GGA-PBEsol predicts that CsSbTe2 in R-3m has a lowest optical-branch frequency at the BZ center (negative for an imaginary mode) of 46.10 cm-1.